Simulation summary

r²SCAN+rVV10 run on a free-standing (111) film of 5 cation layers cut from polar orthorhombic (Pca21) Hf0.5Zr0.5O2, polar axis c, Hf and Zr in alternate planes, with 4 × (O replaced by 2 F) on each face per 45 Å² cell (remark: not checked against measurements; includes the effect of the field from its faces' net charge) finished: excess stress per surface in the direction of the 7.14 Å cell edge (positive values tensile) = -0.28 N/m, excess in-plane normal force per unit width per face perpendicular to the 7.14 Å cell edge (positive in tension) = 0.30 N/m, magnitude of the excess shear stress per face along the 7.14 Å cell edge = 0.24 N/m